According to PET-OMat-S (machine-learned potential), Rh₄Ni (space group I4/m) has a modulus of rigidity (Hill average) of 124.8 GPa, a Young's modulus E in the Hill approximation of 318.9 GPa, a second-order elastic constant C11 of 377.6 GPa, a second-order elastic constant C12 of 158.2 GPa, a second-order elastic constant C13 of 180.1 GPa and a second-order elastic constant C33 of 351.3 GPa.
At the PBEsol level, ordered CdSe₀.₂₅Te₀.₂₅S₀.₅ (space group Amm2) shows a modulus of rigidity (Hill average) of 15.42 GPa, a Young's modulus E in the Hill approximation of 42.18 GPa, a highest Γ-point phonon frequency of the simulation cell of 264.7 cm⁻¹, a ΔH_mix relative to Cd₄SeTe₃ (Amm2) and Cd₄SeS₃ (Amm2) of 20.66 meV/atom, a Poisson's ratio ν_H in the Hill approximation of 0.367 and a longitudinal sound speed in the polycrystalline material of 3.700 km s⁻¹.